{"formula": "tetragonal germanium(IV) oxide", "case": "silicon substitutional on germanium next to an oxygen monovacancy, charge +1, spin 1/2, about C2v symmetry, nucleus: Ge with 6 O at 1.87 to 1.91 Å, 3.42 Å from the atom with the most spin, mean of 4 alike", "xc": "hybrid DFT (HSE06)", "remark": "this charge is never the stable one; the isotropic part lacks core polarization", "principal HFCC A(⁷³Ge), smallest in magnitude [MHz]": -10.9, "principal HFCC A(⁷³Ge), intermediate in magnitude [MHz]": -10.9, "⁷³Ge A-tensor eigenvalue of largest magnitude [MHz]": -11.8}
{"formula": "diamond-cubic Ge", "sg": "Fd-3m", "case": "Ag on Ge's site, at the measured lattice, charge -2, spin 1/2, about Cs symmetry, nucleus: Ge with 3 Ge at 2.41 to 2.45 Å and 1 Ag at 2.43 Å, 3.95 Å from the atom with the most spin, mean of 2 alike", "xc": "hybrid DFT (HSE06)", "remark": "probably depends on the cell's size; sensitive to the k-mesh; the isotropic part lacks core polarization", "principal HFCC A(⁷³Ge), smallest in magnitude [MHz]": -18.2, "principal HFCC A(⁷³Ge), intermediate in magnitude [MHz]": -18.8, "⁷³Ge A-tensor eigenvalue of largest magnitude [MHz]": -26.8}